{"formula": "AlRu on amorphous HfO2", "xc": "r²SCAN with HSE06 band edges", "remark": "a learned potential made the glass; doubtful", "p-type SBH [eV]": 4.07}
{"formula": "tetragonal potassium tetrafluoroaluminate (001)/rhombohedral barium hexafluorostannate (10-10) junction", "xc": "r²SCAN+rVV10", "separation work [J/m²]": 0.152, "shortest nearest-neighbour distance across the interface [angstrom]": 2.66, "dipole-induced potential shift at the interface [eV]": -0.0163}
{"formula": "cubic iron(100)/cubic boron phosphide (100) junction", "xc": "r²SCAN+rVV10", "shortest nearest-neighbour distance across the interface [angstrom]": 2.22}
{"formula": "Ta6Pt8Be15", "sg": "Fm-3m", "case": "partner: Cu(111)", "xc": "r²SCAN+rVV10", "work of adhesion to Cu(111) (r2SCAN+rVV10) [J/m²]": 3.68}
{"formula": "rhombohedral RbTbS2(10-14) on top of rhombohedral barium titanate (11-20)", "xc": "r²SCAN+rVV10 with HSE06 band edges", "remark": "4f levels left out", "barrier height for holes going from RbTbS2 to BaTiO3 [eV]": 2.30, "barrier height for electrons going from BaTiO3 to RbTbS2 [eV]": 1.76}
{"formula": "orthorhombic Sr2Sn(001) on top of rhombohedral calcium stannate (10-14)", "xc": "r²SCAN+rVV10 with HSE06 band edges", "barrier height for holes going from Sr2Sn to CaSnO3 [eV]": 4.47, "barrier height for electrons going from CaSnO3 to Sr2Sn [eV]": 0.196}
{"formula": "Th2SnO2", "sg": "I4/mmm", "xc": "r²SCAN", "remark": "the crystal is unstable", "energy liberated by reaction with solid Al [eV per Al atom]": 0.40}
{"formula": "zinc telluride–magnesium sulfide heterointerface (substrate: CdS(110))", "xc": "HSE06+SOC", "barrier height for electrons going from ZnTe to MgS [eV]": -0.400, "barrier height for holes going from ZnTe to MgS [eV]": 2.52, "computed band gap Eg of ZnTe [eV]": 1.89, "computed band gap Eg of MgS [eV]": 4.00}
{"formula": "iridium(001)/polar orthorhombic hafnia-structured hafnium oxide (100) stack", "xc": "r²SCAN+rVV10", "remark": "this method failed a lab check: a work of adhesion's change between two substrates", "ideal work of separation (W_sep) [J/m²]": 1.97, "effective work of adhesion min(W_sep, 2γ_metal) [J/m²]": 1.97, "wetting angle [deg]": 116}
{"formula": "cubic ScPt(110)/rhombohedral indium fluoride (10-11) junction", "xc": "r²SCAN+rVV10", "shortest nearest-neighbour distance across the interface [angstrom]": 1.96, "dipole-induced potential shift at the interface [eV]": -2.81}
{"formula": "B2 NiBe", "xc": "r²SCAN", "crystallographic density Dx [g/cm^3]": 6.48, "signed distance to the hull of all other phases (positive above) [meV atom⁻¹]": -81, "E_coh per atom [eV/atom]": 4.69, "D(EF) [per eV per atom]": 0.53, "experiment": "density = 6.252 g/cm³ (X-ray density)"}
{"formula": "ideal β-cristobalite SiO2", "xc": "DD-r²SCANH", "computed energy gap [eV]": 10.46, "experiment": "SiO2 (amorphous, fused silica): band gap = 9.0 eV (298 K)"}
{"formula": "LaSc26Bi13", "sg": "Amm2", "xc": "r²SCAN+rVV10", "remark": "the magnetic order is undecided", "net magnetization [μB/atom]": 0.16}
{"formula": "hexagonal aluminum nitride (10-10)/cubic lead telluride (100) junction", "xc": "r²SCAN+rVV10", "separation work [J/m²]": 0.766, "shortest nearest-neighbour distance across the interface [angstrom]": 2.49, "dipole-induced potential shift at the interface [eV]": 0.145}
{"formula": "cubic calcium fluoride (110) on top of rhombohedral aluminum fluoride (10-14)", "xc": "r²SCAN+rVV10 with HSE06 band edges", "barrier height for holes going from CaF2 to AlF3 [eV]": 1.11, "barrier height for electrons going from AlF3 to CaF2 [eV]": -0.145}
{"formula": "cubic silicon(110)/cubic bismuth germanate (110) junction", "xc": "r²SCAN+rVV10", "separation work [J/m²]": 2.15, "shortest nearest-neighbour distance across the interface [angstrom]": 1.64, "dipole-induced potential shift at the interface [eV]": 1.16}
{"formula": "tetragonal Ba2Nb5O9(001)/orthorhombic zinc orthostannate (010) [spinel (110)] junction", "xc": "r²SCAN+rVV10", "shortest nearest-neighbour distance across the interface [angstrom]": 2.54, "dipole-induced potential shift at the interface [eV]": -2.33}
{"formula": "Zn2SnGeN4", "sg": "Pmn21", "xc": "HSE06", "minimum vertical separation between the two lowest conduction bands near the CBM (HSE06, up to 5 eV) [eV]": 2.21}
{"formula": "Fm-3m LiF(100) on R-3m Cs2O(10-14), fit 2", "xc": "r²SCAN+rVV10 with HSE06 band edges", "barrier height for holes going from LiF to Cs2O [eV]": -4.91, "barrier height for electrons going from Cs2O to LiF [eV]": 4.67}
{"formula": "cubic gallium nitride (111)B/silicon carbide (111)A [F-43m] junction, coincidence cell 4", "xc": "r²SCAN+rVV10", "separation work [J/m²]": 7.49, "shortest nearest-neighbour distance across the interface [angstrom]": 1.82, "dipole-induced potential shift at the interface [eV]": -1.25}
{"formula": "cubic potassium fluoride (100)/rhombohedral gallium oxide (10-11) junction", "xc": "r²SCAN+rVV10", "separation work [J/m²]": 0.676, "shortest nearest-neighbour distance across the interface [angstrom]": 1.90, "dipole-induced potential shift at the interface [eV]": -1.96}
{"formula": "hexagonal zinc oxide (10-10)/orthorhombic disilicon dinitride oxide (110) junction", "xc": "r²SCAN+rVV10", "separation work [J/m²]": 2.00, "shortest nearest-neighbour distance across the interface [angstrom]": 1.65, "dipole-induced potential shift at the interface [eV]": -0.331}
{"formula": "iron(110)/zinc tungstate (010) stack", "xc": "r²SCAN+rVV10", "interlayer distance at the interface [angstrom]": 1.72}
{"formula": "cubic silver(110)/hexagonal beryllium oxide (10-10) junction", "xc": "r²SCAN+rVV10", "shortest nearest-neighbour distance across the interface [angstrom]": 2.45, "dipole-induced potential shift at the interface [eV]": 0.480}
{"formula": "P63/mmc Ru(10-11) on P42/mnm MnF2(100)", "xc": "r²SCAN+rVV10", "remark": "this method failed a lab check: work of separation", "separation work [J/m²]": 1.00}
{"formula": "ErAl3", "sg": "Pm-3m", "xc": "r²SCAN", "average volume per atom [Å³ per atom]": 18.6}
{"formula": "cubic platinum(111) on top of cubic cadmium telluride (111)B, coincidence cell 3", "xc": "r²SCAN+rVV10 with HSE06 band edges", "remark": "this method failed a lab check: a barrier's change between two metals on one substrate", "n-type SBH [eV]": 0.289, "p-type SBH [eV]": 1.00, "experiment": "Pt on CdTe: Schottky barrier for electrons = 0.76 eV (n-type), Schottky barrier for holes = 0.75 eV (p-type)"}
{"formula": "cubic lithium oxide (111) on top of rhombohedral manganese titanate (0001)", "xc": "r²SCAN+rVV10 with HSE06 band edges", "barrier height for holes going from Li2O to MnTiO3 [eV]": -1.23, "barrier height for electrons going from MnTiO3 to Li2O [eV]": 2.08}
{"formula": "cubic niobium carbide (100)/orthorhombic dinickel silicide (100) junction", "xc": "r²SCAN+rVV10", "separation work [J/m²]": 3.46, "shortest nearest-neighbour distance across the interface [angstrom]": 1.84, "contact potential difference [eV]": -0.875}
{"formula": "cubic calcium sulfide (100)/orthorhombic strontium stannate (010) junction", "xc": "r²SCAN+rVV10", "separation work [J/m²]": 2.06, "shortest nearest-neighbour distance across the interface [angstrom]": 2.40, "dipole-induced potential shift at the interface [eV]": 0.119}
{"formula": "Fd-3m Si(110) on Pnma LaRhO3(100)", "xc": "r²SCAN+rVV10", "separation work [J/m²]": 3.18, "shortest nearest-neighbour distance across the interface [angstrom]": 1.68, "dipole-induced potential shift at the interface [eV]": 1.09}
{"formula": "hexagonal cobalt(10-10)/orthorhombic neodymium orthoborate (100) junction", "xc": "r²SCAN+rVV10", "shortest nearest-neighbour distance across the interface [angstrom]": 2.00, "dipole-induced potential shift at the interface [eV]": 1.31}